DFT results

Formula	Symmetry	Case	Functional	Remark	Result
Mg4Ag3	R-3	neutral antisite silver on the magnesium sublattice (AgMg) (next to 6 Ag and 2 Mg), 28-atom cell	GGA-PBEsol	doubtful	electronic DOS in a window of about ±0.4 eV centered on the Fermi energy 0.310 states/eV per atom
ZrGaAl2	P4/mmm	Hf substituting for Zr, 1 in 8	MS-B86bl	-	electronic DOS in a window of about ±0.4 eV centered on the Fermi energy 0.434 states/eV per atom
ordered Hf2Ge0.5Si0.5	I422	neutral germanium-site vacancy (VGe), 24-atom cell	GGA-PBEsol	-	electronic DOS in a window of about ±0.4 eV centered on the Fermi energy 0.559 states/eV per atom
PdNi4S8	F-43m	-	WC	-	electronic DOS in a window of about ±0.4 eV centered on the Fermi energy 0.510 states/eV per atom
Ag6Al	C2/m	Pt substituting for Ag (next to 11 Ag and 1 Al), 1 in 24	HSE	-	electronic DOS in a window of about ±0.4 eV centered on the Fermi energy 0.244 states/eV per atom
NbVAl6	P4/mmm	tungsten substitutional on vanadium (W_V), 1 in 4	BEEF-vdW	-	electronic DOS in a window of about ±0.4 eV centered on the Fermi energy 0.238 states/eV per atom
MoCrPt14	P4/mmm	neutral Pt vacancy (site 3 of 5), 32-atom cell	r²SCAN	-	electronic DOS in a window of about ±0.4 eV centered on the Fermi energy 1.125 states/eV per atom; spin polarization P close to the Fermi level 12.02 %; largest local spin magnetic moment μ_spin 3.213 μB
ScAgSn	P63mc	-	HSE	-	electronic DOS in a window of about ±0.4 eV centered on the Fermi energy 0.210 states/eV per atom
TaCo6Al	P-6m2	-	r²SCAN	-	electronic DOS in a window of about ±0.4 eV centered on the Fermi energy 0.962 states/eV per atom; spin polarization P close to the Fermi level -66.89 %; largest local spin magnetic moment μ_spin 1.363 μB
LaNiSb2	P4/nmm	aluminum substitutional on nickel (AlNi), 25% Al	HSE	-	electronic DOS in a window of about ±0.4 eV centered on the Fermi energy 0.405 states/eV per atom
La5Ru2Zn	Fmmm	neutral nitrogen at an interstitial site (N_i), 32-atom cell	HISS	-	electronic DOS in a window of about ±0.4 eV centered on the Fermi energy 0.657 states/eV per atom
Ti2GaC MAX phase	-	cobalt substitutional on gallium (CoGa), 1 in 8	BEEF-vdW	-	electronic DOS in a window of about ±0.4 eV centered on the Fermi energy 0.533 states/eV per atom; spin polarization P close to the Fermi level -5.60 %; total magnetic moment per cell 0.267 μB; largest local spin magnetic moment μ_spin 1.051 μB
WRu4Al3	I4/mmm	Cd substituting for Al (site 1 of 2), 1 in 12	r²SCAN+SOC	-	electronic DOS in a window of about ±0.4 eV centered on the Fermi energy 0.401 states/eV per atom
Ti2PdAl8	P4/mmm	-	HSEsol	-	electronic DOS in a window of about ±0.4 eV centered on the Fermi energy 0.368 states/eV per atom
Cu11Ga3	Pm	silicon substitutional on gallium (SiGa) (site 1 of 2), 1 in 6	HSEsol	-	electronic DOS in a window of about ±0.4 eV centered on the Fermi energy 0.228 states/eV per atom
Fe5Pt6Ni	Cmmm	neutral Fe vacancy (site 2 of 3), 36-atom cell	r²SCAN+rVV10	-	electronic DOS in a window of about ±0.4 eV centered on the Fermi energy 0.574 states/eV per atom; spin polarization P close to the Fermi level -50.88 %; total magnetic moment per cell 55.89 μB; largest local spin magnetic moment μ_spin 3.473 μB
Au3GaAl2	P21/m	neutral gold-site vacancy (VAu) (next to 3 Al, 3 Au and 3 Ga), 24-atom cell	r²SCAN+D3(BJ)-ATM	-	electronic DOS in a window of about ±0.4 eV centered on the Fermi energy 0.273 states/eV per atom
TaMo3	P4/nmm	titanium substitutional on tantalum (TiTa), 1 in 8	BEEF-vdW	-	electronic DOS in a window of about ±0.4 eV centered on the Fermi energy 0.496 states/eV per atom
Sc3Pd2NiSn3	P-62m	neutral scandium interstitial (Sc_i), 27-atom cell	HSE	-	electronic DOS in a window of about ±0.4 eV centered on the Fermi energy 0.331 states/eV per atom
Ti4GaGe7	C2	aluminum substitutional on germanium (AlGe) (site 1 of 5), 1 in 28	HSE	-	electronic DOS in a window of about ±0.4 eV centered on the Fermi energy 0.237 states/eV per atom
Sc3Rh2PdGa3	P31m	-	r²SCAN	-	electronic DOS in a window of about ±0.4 eV centered on the Fermi energy 0.641 states/eV per atom
Hf2Ta5MoC6	P1	-	r²SCAN+SOC	-	electronic DOS in a window of about ±0.4 eV centered on the Fermi energy 0.263 states/eV per atom
Mg3PtGa3Ge2	P-62m	arsenic substitutional on germanium (AsGe), 8.33% As	GGA-PBEsol	doubtful	electronic DOS in a window of about ±0.4 eV centered on the Fermi energy 0.228 states/eV per atom
Hf9Zr6PSe20Te9	P31m	-	r²SCAN+D3(BJ)	-	electronic DOS in a window of about ±0.4 eV centered on the Fermi energy 0.149 states/eV per atom
SrPt4Ge12	Im-3	-	vdW-DF-cx	-	electronic DOS in a window of about ±0.4 eV centered on the Fermi energy 0.475 states/eV per atom
CeNiGa	P-62m	neutral gallium-site vacancy (VGa), 27-atom cell	r²SCAN+SOC	doubtful	electronic DOS in a window of about ±0.4 eV centered on the Fermi energy 1.874 states/eV per atom
L12 MnPt3	Pm-3m	iridium substitutional on platinum (IrPt), 4.17% Ir	r²SCAN	-	electronic DOS in a window of about ±0.4 eV centered on the Fermi energy 0.675 states/eV per atom; spin polarization P close to the Fermi level 17.09 %; largest local spin magnetic moment μ_spin 3.989 μB
NiB2VO6	R-3	-	r²SCAN	not the ground state; doubtful: the run may have ended in a false, metastable or unconverged electronic or spin state	electronic DOS in a window of about ±0.4 eV centered on the Fermi energy 0.269 states/eV per atom; spin polarization P close to the Fermi level 99.99 %
ZrMn6AlSn5	P-6m2	indium substitutional on tin (InSn) (site 3 of 4), 1 in 15	GGA-PBEsol	-	electronic DOS in a window of about ±0.4 eV centered on the Fermi energy 0.666 states/eV per atom; spin polarization P close to the Fermi level 7.24 %; largest local spin magnetic moment μ_spin 2.222 μB
Sr2N2Cl	C2/c	neutral N vacancy, 30-atom cell	r²SCAN	-	electronic DOS in a window of about ±0.4 eV centered on the Fermi energy 0.372 states/eV per atom
La2Ir4SbAs3	P-4m2	neutral Ir vacancy (site 2 of 3), 30-atom cell	r²SCAN+D3(BJ)-ATM+SOC	-	electronic DOS in a window of about ±0.4 eV centered on the Fermi energy 0.479 states/eV per atom
LaYP2	P4/mmm	neutral phosphorus-site vacancy (VP) (next to 2 La and 4 Y), 32-atom cell	N12	-	electronic DOS in a window of about ±0.4 eV centered on the Fermi energy 0.269 states/eV per atom